crystal  space group  functional  result
Ru2Y3Si3  Cmcm  r²SCAN  plasma frequency 2.25 eV; rms Fermi velocity 3.10 ×10⁵ m/s; resistivity times mean free path 32.5 ×10⁻¹⁶ Ω m²; lowest plasma frequency 1.78 eV; highest plasma frequency 2.90 eV; resistivity times mean free path along best axis 21.2 ×10⁻¹⁶ Ω m²
Hf5GaSn3  P63/mcm  r²SCAN  mean Bader charge (Hf) 1.14 e; mean Bader charge (Ga) -1.26 e; mean Bader charge (Sn) -1.48 e
ScTlP2S6  Fdd2  r2SCAN+rVV10  energy above hull 2 meV/atom; cohesive energy 4.05 eV/atom; density 3.05 g/cm³; formation energy with spin-orbit coupling -0.817 eV/atom
NiNdSb2  P4/nmm  r²SCAN  states at the Fermi level 0.57 per eV per atom